Relaxed structures from a DFT study of an Al vacancy near the interface of SiO2 on the polar faces of Al0.25Ga0.75N

They can include metastable forms and reference structures, such as a clean host or a free molecule. Learned potentials proposed many of the starting structures, and made any amorphous part.

A periodic cell (Al19Ga59H6N75O73Si33, charge +2, net moment 1 μB), relaxed in r2SCAN:
265
Lattice="11.4786 0 0 -0.4415 11.4701 0 0.8757 -0.6175 24.9292" pbc="T T T"
N 8.45 7.152 0.496
N 2.259 8.816 0.473
N 4.58 11.038 0.607
N 9.358 4.135 0.712
N 3.248 5.694 0.74
N 0.116 6.427 0.723
N 5.375 7.905 0.705
N 6.192 4.872 0.772
N 1.829 0.393 0.897
N 7.179 1.883 0.894
N 0.982 3.371 0.875
N 10.705 9.535 0.87
N 7.742 10.297 0.865
N 10.326 1.106 0.958
N 4.08 2.675 0.975
Ga 10.244 7.686 1.244
Ga 4.049 9.275 1.226
Ga 3.696 0.825 1.312
Ga 7.982 5.385 1.259
Ga 1.875 7.01 1.277
Ga 7.174 8.486 1.309
Al 1.003 10.041 1.286
Ga 6.749 0.058 1.352
Ga 8.969 2.369 1.421
Ga 2.734 3.953 1.44
Ga 11.109 4.681 1.353
Al 4.969 6.15 1.391
Al 0.546 1.633 1.48
Ga 5.858 3.147 1.512
Al 9.441 10.828 1.456
N 10.229 7.695 3.243
N 4.057 9.199 3.247
N 1.05 9.955 3.22
N 6.73 0.06 3.317
N 3.673 0.833 3.304
N 11.123 4.668 3.312
N 7.983 5.426 3.267
N 4.95 6.19 3.303
N 1.921 6.984 3.278
N 7.109 8.454 3.277
N 9.401 10.764 3.341
N 0.578 1.619 3.354
N 8.928 2.381 3.38
N 5.852 3.181 3.433
N 2.752 3.971 3.385
Ga 1.9 0.294 3.883
Ga 10.278 1.094 3.942
Ga 9.345 4.192 3.93
Al 6.264 4.95 3.927
Al 3.203 5.719 3.92
Ga 0.12 6.457 3.892
Ga 8.469 7.197 3.899
Al 5.37 7.957 3.87
Al 2.327 8.73 3.884
Ga 10.742 9.472 3.884
Ga 7.614 10.244 3.912
Ga 4.522 11 3.906
Ga 7.153 1.849 3.959
Ga 4.063 2.63 3.957
Ga 0.979 3.412 3.965
N 1.884 0.295 5.848
N 6.262 4.943 5.841
N 3.163 5.717 5.838
N 5.352 7.984 5.809
N 2.347 8.7 5.823
N 10.272 1.075 5.898
N 7.129 1.814 5.905
N 4.049 2.627 5.918
N 0.934 3.415 5.914
N 9.389 4.198 5.897
N 0.142 6.423 5.892
N 8.476 7.221 5.877
N 10.739 9.479 5.861
N 7.576 10.272 5.896
N 4.545 10.99 5.886
Ga 8.918 2.372 6.414
Al 4.071 9.242 6.41
Al 6.714 0.061 6.455
Ga 3.637 0.813 6.478
Ga 0.581 1.589 6.476
Ga 5.836 3.152 6.493
Ga 2.714 3.93 6.491
Al 11.131 4.676 6.479
Ga 8.015 5.44 6.508
Ga 4.926 6.191 6.503
Al 1.883 6.955 6.457
Ga 10.262 7.705 6.478
Ga 7.117 8.47 6.473
Ga 1.032 9.988 6.486
Ga 9.385 10.739 6.454
N 8.905 2.357 8.337
N 4.107 9.241 8.317
N 6.722 0.074 8.362
N 3.603 0.848 8.447
N 0.619 1.531 8.444
N 11.119 4.655 8.389
N 1.908 6.932 8.385
N 9.39 10.716 8.435
N 5.805 3.188 8.474
N 2.723 3.869 8.45
N 7.953 5.431 8.488
N 4.943 6.171 8.549
N 10.232 7.729 8.452
N 7.042 8.426 8.497
N 1.077 10.027 8.508
Ga 10.26 1.107 8.872
Ga 7.157 1.867 9.008
Al 4.048 2.627 8.954
Ga 9.324 4.128 8.955
Ga 0.12 6.455 9.001
Al 5.277 7.966 8.98
Ga 2.393 8.701 9.014
Ga 7.568 10.23 8.956
Ga 4.511 11.025 8.964
Al 1.916 0.316 9.121
Ga 0.944 3.354 9.067
Al 6.244 4.917 9.138
Ga 8.457 7.214 9.082
Ga 10.789 9.482 9.069
Ga 3.145 5.603 9.177
N 10.241 1.14 10.783
N 4.035 2.655 10.794
N 4.339 7.773 10.834
N 5.039 -0.245 10.91
N 9.274 4.022 10.875
N 0.17 6.488 10.913
N 3.118 8.025 10.89
N 7.638 10.242 10.922
N 7.226 1.86 10.97
N 1.916 0.413 11.097
N 0.801 3.305 11.066
N 8.523 7.192 11.076
N 10.816 9.571 11.072
N 6.275 4.909 11.157
N 3.058 5.429 11.215
Ga 9.423 10.84 11.172
Ga 10.988 4.694 11.459
Ga 6.79 0.092 11.614
Ga 3.731 0.963 11.585
Al 0.421 1.537 11.563
Al 8.964 2.297 11.551
Ga 5.783 3.014 11.554
Ga 8.157 5.371 11.604
Ga 2.62 3.649 11.761
Ga 10.406 7.711 11.771
Ga 4.792 5.971 11.92
Al 1.741 6.537 11.936
Ga 7.685 8.629 11.902
Ga 0.718 10.444 12.191
O 9.951 5.42 12.912
O 11.536 0.465 13.048
O 5.122 1.915 13.008
O 9.4 1.982 13.208
H 2.557 3.153 13.217
H 10.373 8.079 13.261
O 1.822 9.55 13.292
O 7.029 -0.079 13.356
O 0.962 5.98 13.424
O 7.539 8.886 13.631
O 5.038 6.027 13.709
Si 10.236 0.902 14.066
Si 11.024 5.614 14.155
Si 7.404 10.383 14.29
O 8.94 11.017 14.389
O 6.635 3.412 14.518
O 3.386 7.828 14.493
Si 5.391 2.322 14.579
Si 2.739 9.311 14.634
O 3.941 10.412 14.697
O 10.962 4.194 14.905
Si 4.163 6.491 15.005
O 4.035 2.991 15.085
O 10.485 6.733 15.176
O 3.025 5.368 15.344
O 10.896 1.57 15.359
O 8.052 5.653 15.445
O 5.692 1.083 15.551
O 6.489 10.253 15.616
O 1.534 3.068 15.796
Si 7.335 4.196 15.782
Si 5.03 10.963 15.796
Si 11.411 3.013 15.913
Si 2.948 3.839 15.896
O 1.923 9.387 16.003
Si 9.159 6.704 16.108
O 5.08 6.742 16.349
O 8.732 8.263 16.342
O 8.393 3.165 16.426
O 10.965 9.693 16.636
O 6.133 4.441 16.837
Si 9.488 9.405 17.239
Si 0.953 9.378 17.282
O 4.469 10.667 17.274
O 10.767 3.17 17.397
O 3.275 3.837 17.445
O 8.569 10.726 17.399
Si 5.716 5.834 17.577
O 9.582 6.142 17.56
Si 9.194 3.007 17.843
O 1 7.932 18.033
O 7.085 6.341 18.309
O 1.405 10.55 18.321
O 8.9 1.59 18.534
Si 8.417 0.057 18.703
O 4.627 5.602 18.743
Si 5.253 -0.379 18.814
O 6.828 -0.044 18.818
Si 3.295 4.665 18.816
Si 8.558 5.775 18.769
O 9.809 8.932 18.758
O 8.658 4.154 18.864
O 1.99 5.608 18.983
O 4.468 1.002 19.144
Si 1.436 7.085 19.36
Si 1.626 -0.341 19.834
O 4.412 9.843 19.79
O 3.393 3.49 19.902
O 2.054 1.214 20.009
Si 3.538 1.898 20.14
O 2.657 7.873 20.054
Si 9.858 9.862 20.101
O 8.571 10.836 20.051
O 9.016 6.436 20.154
O 11.117 10.87 20.204
O 11.645 6.886 20.369
Si 3.27 9.194 20.758
O 2.102 10.311 20.886
Si 10.189 7.127 21.035
O 9.919 8.719 21.233
O 4.266 1.884 21.576
O 5.781 -0.251 22.084
O 3.639 8.732 22.284
O 10.044 6.46 22.535
Si 5.208 1.139 22.628
O 5.32 4.186 23.242
O 1.56 7.284 23.236
O 6.127 8.62 23.179
O 11.431 4.277 23.307
O 6.393 1.921 23.422
O 10.162 1.898 23.41
O 8.741 4.094 23.41
O 2.714 4.664 23.366
O 7.355 6.237 23.406
O 1.517 0.864 23.525
Ga 5.984 10.358 23.527
O 8.171 -0.576 23.595
O 4.625 6.601 23.556
O 8.707 8.313 23.58
Si 2.678 8.37 23.565
O 10.308 10.327 23.636
Ga 6.979 3.702 23.744
Ga 1.161 5.555 23.687
Si 8.915 6.725 23.672
O 1.933 9.828 23.727
O 4.108 0.58 23.77
Si 10.17 3.445 23.817
Si 6.105 7.215 23.85
Ga 11.247 0.572 23.895
Si 4.163 5.058 23.859
Si 8.833 9.838 24.016
Si 2.673 -0.087 24.061
H 8.018 1.242 24.797
H 1.887 2.737 24.778
H 11.524 9.016 24.777
H 5.057 2.105 24.89

A periodic cell (Al19Ga59H6N75O73Si33, net moment 1 μB), relaxed in r2SCAN:
265
Lattice="11.4786 0 0 -0.4415 11.4701 0 0.8757 -0.6175 24.9292" pbc="T T T"
N 8.425 7.135 0.481
N 2.231 8.802 0.456
N 4.55 11.015 0.592
N 9.328 4.114 0.692
N 3.221 5.674 0.716
N 0.087 6.408 0.7
N 5.35 7.881 0.686
N 6.167 4.849 0.755
N 7.711 10.276 0.846
N 1.796 0.371 0.878
N 10.296 1.086 0.945
N 7.15 1.858 0.881
N 0.95 3.347 0.858
N 10.673 9.515 0.855
N 4.048 2.65 0.96
Ga 10.216 7.665 1.245
Ga 4.022 9.251 1.224
Ga 3.662 0.799 1.316
Ga 11.08 4.661 1.344
Ga 7.956 5.366 1.258
Ga 1.846 6.989 1.27
Ga 7.146 8.464 1.308
Al 0.971 10.019 1.286
Ga 6.718 0.034 1.356
Ga 8.937 2.349 1.418
Ga 2.703 3.93 1.429
Al 4.941 6.125 1.382
Al 0.515 1.608 1.48
Ga 5.826 3.121 1.503
Al 9.408 10.805 1.452
N 10.189 7.666 3.229
N 4.019 9.167 3.222
N 1.012 9.925 3.205
N 6.692 0.027 3.305
N 3.633 0.798 3.289
N 0.541 1.586 3.344
N 11.085 4.639 3.292
N 7.946 5.397 3.252
N 4.914 6.158 3.282
N 1.883 6.953 3.254
N 7.072 8.424 3.26
N 9.362 10.733 3.327
N 8.891 2.351 3.365
N 5.814 3.149 3.415
N 2.714 3.939 3.362
Ga 1.862 0.26 3.897
Ga 10.239 1.062 3.946
Ga 9.307 4.161 3.931
Al 6.226 4.916 3.925
Al 3.165 5.686 3.913
Ga 0.08 6.426 3.894
Ga 8.428 7.168 3.906
Al 5.332 7.926 3.868
Al 2.29 8.698 3.882
Ga 10.703 9.443 3.889
Ga 7.575 10.21 3.923
Ga 4.482 10.966 3.914
Ga 7.115 1.817 3.961
Ga 4.024 2.596 3.956
Ga 0.942 3.382 3.964
N 1.838 0.25 5.846
N 6.221 4.899 5.823
N 3.115 5.677 5.81
N 5.304 7.949 5.78
N 2.304 8.659 5.797
N 10.694 9.44 5.849
N 10.222 1.036 5.885
N 7.085 1.773 5.892
N 4.001 2.581 5.897
N 0.889 3.379 5.897
N 9.345 4.161 5.884
N 0.092 6.387 5.873
N 8.425 7.185 5.869
N 7.529 10.229 5.886
N 4.5 10.946 5.869
Ga 8.871 2.335 6.426
Al 4.024 9.197 6.436
Al 6.663 0.018 6.467
Ga 3.598 0.765 6.502
Ga 0.532 1.551 6.479
Ga 5.784 3.108 6.495
Ga 2.673 3.892 6.497
Al 11.087 4.638 6.483
Ga 7.968 5.4 6.514
Ga 4.878 6.157 6.501
Al 1.84 6.917 6.457
Ga 10.212 7.669 6.487
Ga 7.052 8.428 6.499
Ga 0.994 9.931 6.505
Ga 9.338 10.697 6.467
N 6.675 0.03 8.345
N 8.859 2.325 8.338
N 1.849 6.883 8.35
N 4.051 9.188 8.308
N 3.548 0.795 8.446
N 0.554 1.492 8.426
N 2.677 3.824 8.435
N 11.069 4.611 8.379
N 10.172 7.689 8.448
N 9.339 10.67 8.429
N 5.743 3.131 8.455
N 7.904 5.385 8.486
N 4.891 6.122 8.477
N 6.968 8.377 8.498
N 1.027 9.953 8.496
Ga 10.201 1.061 8.887
Ga 7.105 1.814 9.022
Al 3.986 2.575 8.972
Ga 9.286 4.09 8.976
Ga 0.078 6.417 9
Ga 7.502 10.186 8.968
Al 1.846 0.251 9.081
Ga 0.905 3.316 9.076
Al 6.162 4.873 9.092
Ga 8.393 7.188 9.084
Al 5.176 7.908 9.068
Ga 2.371 8.63 9.104
Ga 10.743 9.44 9.089
Ga 4.48 10.954 9.063
Ga 3.101 5.579 9.177
N 10.178 1.101 10.794
N 3.957 2.58 10.817
N 4.348 7.72 10.823
N 9.238 4.026 10.91
N 0.125 6.463 10.899
N 2.994 8.005 10.902
N 7.578 10.217 10.91
N 1.823 0.349 11.015
N 7.197 1.849 10.952
N 4.534 11.024 10.953
N 0.759 3.263 11.057
N 6.166 4.88 11.075
N 8.446 7.159 11.091
N 10.762 9.532 11.091
N 3.004 5.362 11.162
Ga 9.354 10.797 11.194
Ga 3.688 0.783 11.356
Al 0.38 1.496 11.53
Ga 5.722 2.979 11.523
Ga 10.973 4.672 11.495
Ga 7.995 5.334 11.453
Ga 6.643 0.071 11.59
Al 8.91 2.278 11.571
Ga 2.593 3.613 11.771
Ga 4.711 6.034 11.825
Al 1.79 6.625 11.807
Ga 10.35 7.65 11.788
Ga 7.562 8.611 11.89
Ga 0.711 10.406 12.175
O 11.551 0.48 13.046
O 10.155 5.37 13.014
O 5.279 2.044 13.058
O 9.444 2.04 13.217
O 7.16 -0.001 13.302
H 2.495 3.218 13.258
H 10.284 8.053 13.263
O 1.124 6.208 13.409
O 1.805 9.656 13.389
O 4.981 6.05 13.64
O 7.631 8.951 13.622
Si 10.288 0.965 14.068
Si 11.251 5.719 14.173
Si 7.474 10.451 14.262
O 8.997 11.094 14.463
Si 5.546 2.435 14.59
O 6.805 3.508 14.561
O 3.47 7.925 14.576
Si 2.792 9.396 14.658
O 3.983 10.515 14.726
O 11.296 4.356 15.042
Si 4.187 6.525 14.974
O 4.218 3.139 15.134
O 10.634 6.823 15.193
O 10.981 1.677 15.33
O 3.032 5.427 15.38
O 8.189 5.728 15.491
O 5.804 1.174 15.565
O 6.547 10.316 15.587
Si 7.496 4.264 15.819
Si 5.107 11.056 15.781
O 1.715 2.98 15.871
Si 11.585 3.058 15.941
Si 3.055 3.889 15.914
Si 9.309 6.778 16.111
O 2.014 9.465 16.063
O 5.169 6.706 16.306
O 8.574 3.235 16.438
O 8.844 8.329 16.357
O 11.041 9.802 16.68
O 6.31 4.462 16.91
Si 1.025 9.45 17.31
Si 9.561 9.482 17.257
O 4.58 10.756 17.282
O 10.928 3.179 17.438
O 8.615 10.783 17.439
O 3.378 3.927 17.472
Si 5.825 5.87 17.563
O 9.712 6.231 17.583
Si 9.347 3.062 17.86
O 1.039 7.995 18.058
O 7.188 6.412 18.3
O 1.481 10.603 18.373
O 9.001 1.656 18.568
Si 8.491 0.13 18.74
Si 5.328 -0.304 18.822
Si 3.403 4.753 18.832
O 4.744 5.677 18.756
Si 8.66 5.843 18.757
O 9.882 9.007 18.781
O 6.902 0.048 18.889
O 8.803 4.223 18.868
O 2.099 5.696 19.023
O 4.524 1.069 19.156
Si 1.491 7.155 19.379
O 4.471 9.909 19.793
Si 1.695 -0.257 19.865
O 3.489 3.573 19.924
O 2.097 1.31 19.996
Si 3.59 1.973 20.137
O 2.679 7.989 20.077
Si 9.933 9.92 20.13
O 8.653 10.903 20.087
O 9.072 6.501 20.161
O 11.196 10.924 20.259
O 11.702 6.919 20.388
Si 3.329 9.287 20.782
O 2.201 10.444 20.932
Si 10.244 7.169 21.051
O 9.995 8.764 21.253
O 4.281 1.913 21.59
O 5.766 -0.26 22.088
O 3.657 8.776 22.308
O 10.07 6.479 22.543
Si 5.194 1.128 22.634
O 5.308 4.176 23.224
O 1.575 7.264 23.199
O 6.129 8.601 23.164
O 11.412 4.262 23.29
O 2.698 4.651 23.338
O 6.378 1.905 23.432
O 10.146 1.887 23.382
O 8.722 4.077 23.379
O 7.351 6.227 23.386
O 1.489 0.849 23.505
O 4.613 6.586 23.53
Ga 5.955 10.335 23.533
O 8.696 8.305 23.554
Si 2.667 8.368 23.558
O 10.279 10.321 23.624
O 7.702 10.879 23.575
O 4.076 0.561 23.75
Ga 6.963 3.69 23.742
Ga 1.145 5.543 23.673
Si 8.91 6.72 23.66
O 1.888 9.811 23.707
Si 10.148 3.431 23.801
Si 4.145 5.043 23.841
Si 6.094 7.197 23.836
Ga 11.221 0.561 23.893
Si 2.64 -0.106 24.045
Si 8.806 9.827 24.004
H 7.986 1.213 24.785
H 1.853 2.707 24.762
H 11.494 8.995 24.763
H 5.027 2.079 24.877

A periodic cell (Al19Ga59H6N75O73Si33, charge -3), relaxed in r2SCAN:
265
Lattice="11.4786 0 0 -0.4415 11.4701 0 0.8757 -0.6175 24.9292" pbc="T T T"
N 2.315 8.822 0.43
N 8.503 7.154 0.487
N 4.639 11.047 0.565
N 9.421 4.137 0.658
N 6.256 4.873 0.722
N 3.311 5.696 0.7
N 0.175 6.427 0.685
N 5.431 7.917 0.671
N 1.898 0.404 0.843
N 7.245 1.888 0.842
N 1.05 3.375 0.825
N 10.769 9.546 0.825
N 7.802 10.319 0.834
N 10.393 1.114 0.903
N 4.149 2.674 0.92
Ga 10.311 7.695 1.238
Ga 4.11 9.286 1.221
Ga 3.761 0.83 1.313
Ga 11.172 4.681 1.338
Ga 8.048 5.381 1.258
Ga 1.936 7.013 1.268
Ga 7.234 8.503 1.311
Al 1.068 10.051 1.275
Ga 6.806 0.073 1.352
Ga 9.034 2.374 1.403
Ga 2.804 3.95 1.419
Al 5.037 6.154 1.37
Al 9.507 10.839 1.435
Al 0.612 1.64 1.452
Ga 5.925 3.149 1.487
N 8.062 5.427 3.224
N 2 6.996 3.231
N 10.304 7.703 3.196
N 7.188 8.466 3.24
N 4.134 9.21 3.197
N 1.129 9.966 3.175
N 6.799 0.073 3.282
N 3.752 0.837 3.263
N 0.651 1.629 3.301
N 9.004 2.389 3.33
N 2.833 3.979 3.336
N 11.196 4.673 3.267
N 5.034 6.199 3.256
N 9.478 10.78 3.292
N 5.934 3.189 3.385
Ga 1.975 0.31 3.883
Ga 10.354 1.106 3.942
Ga 9.422 4.192 3.937
Al 6.348 4.955 3.924
Al 3.288 5.729 3.907
Ga 0.194 6.463 3.888
Ga 8.547 7.201 3.897
Al 5.451 7.97 3.869
Al 2.411 8.745 3.882
Ga 10.814 9.485 3.875
Ga 7.693 10.261 3.916
Ga 4.598 11.004 3.928
Ga 7.236 1.86 3.969
Ga 4.149 2.637 3.953
Ga 1.058 3.418 3.954
N 1.97 0.32 5.801
N 6.368 4.948 5.797
N 3.263 5.736 5.783
N 0.23 6.429 5.835
N 8.572 7.22 5.826
N 5.452 8.006 5.755
N 2.445 8.72 5.778
N 10.818 9.491 5.801
N 7.667 10.295 5.842
N 10.354 1.096 5.856
N 7.226 1.824 5.881
N 4.148 2.634 5.868
N 1.028 3.426 5.867
N 9.482 4.198 5.865
N 4.632 10.988 5.863
Al 1.975 6.974 6.442
Al 6.803 0.067 6.482
Ga 3.729 0.821 6.5
Ga 0.658 1.601 6.491
Ga 9.014 2.381 6.474
Ga 5.931 3.168 6.512
Ga 2.815 3.946 6.478
Al 11.224 4.68 6.478
Ga 8.113 5.446 6.542
Ga 5.043 6.22 6.508
Ga 10.35 7.721 6.483
Ga 7.221 8.487 6.489
Al 4.177 9.229 6.48
Ga 1.11 10.005 6.482
Ga 9.473 10.758 6.469
N 6.822 0.086 8.338
N 11.228 4.647 8.346
N 1.989 6.95 8.307
N 3.692 0.872 8.412
N 0.69 1.558 8.411
N 9.015 2.372 8.373
N 5.904 3.198 8.442
N 2.844 3.9 8.391
N 5.096 6.195 8.445
N 10.347 7.737 8.405
N 7.216 8.46 8.405
N 4.237 9.196 8.354
N 1.131 10.075 8.403
N 9.496 10.746 8.386
N 8.077 5.423 8.476
Ga 10.352 1.094 8.977
Al 4.148 2.649 8.962
Ga 0.208 6.447 8.986
Ga 7.688 10.256 8.995
Al 1.994 0.332 9.082
Ga 7.242 1.866 9.056
Ga 1.074 3.365 9.073
Ga 9.46 4.148 9.052
Ga 3.313 5.682 9.057
Ga 8.571 7.23 9.136
Ga 2.463 8.752 9.068
Ga 10.87 9.504 9.096
Ga 4.612 11.003 9.077
Al 6.351 4.934 9.17
Al 5.505 7.96 9.161
N 4.1 2.733 10.787
N 10.34 1.113 10.877
N 0.237 6.411 10.894
N 2.272 8.645 10.904
N 7.73 10.268 10.908
N 4.647 11.189 10.921
N 1.998 0.365 11.006
N 7.328 1.898 10.979
N 1.026 3.268 11.011
N 9.481 4.074 10.957
N 3.255 5.697 11.02
N 5.7 7.788 10.954
N 6.367 4.85 11.11
N 8.678 7.209 11.056
N 10.877 9.561 11.053
Al 1.949 6.959 11.273
Ga 3.829 0.944 11.426
Ga 9.485 10.787 11.373
Ga 6.8 0.076 11.531
Ga 11.245 4.643 11.542
Al 0.586 1.488 11.612
Al 9.052 2.341 11.589
Ga 5.859 3.028 11.575
Ga 8.191 5.397 11.647
Ga 2.799 3.885 11.66
Ga 10.441 7.729 11.73
Ga 7.271 8.489 11.677
Ga 1.289 9.998 11.717
Ga 5.047 6.244 11.773
O 5.089 2.035 13.055
O 11.66 0.919 13.222
H 2.771 3.807 13.185
H 10.661 7.823 13.243
O 7.018 -0.001 13.309
O 9.304 2.094 13.289
O 11.377 5.082 13.306
O 8.669 5.248 13.396
O 7.573 8.933 13.447
O 1.723 9.818 13.503
O 4.943 6.079 13.634
Si 10.261 1.035 14.039
Si 7.468 10.402 14.09
O 9.037 11.035 14.104
Si 10.059 5.246 14.193
Si 5.179 2.328 14.639
O 3.212 7.807 14.556
Si 2.707 9.351 14.659
O 4.044 10.282 14.734
O 6.349 3.476 14.781
Si 4.069 6.476 14.915
O 3.716 2.808 15.172
O 10.067 6.579 15.174
O 10.097 4.059 15.294
O 2.935 5.337 15.262
O 6.656 10.344 15.53
O 5.57 1.07 15.576
O 10.641 1.513 15.553
O 1.118 3.329 15.722
Si 5.146 10.927 15.724
Si 2.658 3.842 15.808
O 7.692 5.662 15.9
Si 11.037 3.008 16.039
Si 7.064 4.147 16.058
O 1.965 9.455 16.111
O 4.957 6.681 16.333
Si 8.912 6.712 16.269
O 8.602 8.308 16.516
O 8.069 3.08 16.746
O 10.9 9.683 16.678
O 5.864 4.353 17.141
O 4.651 10.562 17.241
Si 0.906 9.378 17.285
Si 9.431 9.446 17.323
O 2.929 3.86 17.393
O 10.565 3.101 17.619
Si 5.508 5.851 17.636
O 8.559 10.798 17.565
O 9.402 6.227 17.748
O 0.929 7.912 18.026
Si 8.998 3.015 18.071
O 1.304 10.52 18.395
O 6.841 6.351 18.488
O 4.327 5.698 18.737
Si 5.235 -0.457 18.773
Si 3.091 4.645 18.762
O 9.812 8.993 18.849
Si 8.361 0.067 18.877
O 8.75 1.627 18.854
Si 8.345 5.826 18.907
O 6.782 -0.099 19.014
O 4.384 0.909 19.045
O 8.499 4.213 19.072
O 1.775 5.538 19.078
Si 1.306 7.059 19.354
O 4.332 9.769 19.741
O 3.363 3.444 19.808
Si 1.589 -0.352 19.892
O 2.047 1.194 20.06
Si 3.543 1.862 20.063
O 2.525 7.835 20.078
Si 9.842 9.895 20.199
O 8.535 10.831 20.212
O 8.813 6.527 20.287
O 11.501 6.891 20.344
O 11.09 10.916 20.339
Si 3.211 9.14 20.734
O 2.082 10.287 20.921
Si 10.089 7.15 21.064
O 9.903 8.742 21.317
O 4.374 1.875 21.45
O 5.816 -0.284 22.058
O 3.658 8.679 22.238
Si 5.266 1.134 22.551
O 10.062 6.46 22.558
O 6.156 8.618 23.137
O 5.36 4.166 23.213
O 11.48 4.286 23.248
O 1.583 7.296 23.22
O 6.461 1.918 23.327
O 10.24 1.904 23.343
O 2.767 4.683 23.322
O 8.789 4.067 23.351
O 7.396 6.231 23.393
O 8.22 -0.582 23.539
O 1.565 0.853 23.462
O 4.686 6.591 23.518
Si 2.719 8.367 23.549
Ga 6.03 10.357 23.517
O 8.719 8.313 23.592
O 10.348 10.328 23.592
O 4.141 0.632 23.686
Ga 7.029 3.695 23.718
Ga 1.206 5.56 23.671
Si 8.946 6.729 23.696
O 2.005 9.841 23.677
Si 10.225 3.446 23.775
Si 4.216 5.056 23.837
Si 6.153 7.223 23.832
Ga 11.301 0.57 23.865
Si 2.733 -0.073 24.016
Si 8.878 9.845 23.998
H 8.088 1.238 24.747
H 1.955 2.748 24.73
H 11.591 9.016 24.734
H 5.111 2.094 24.836
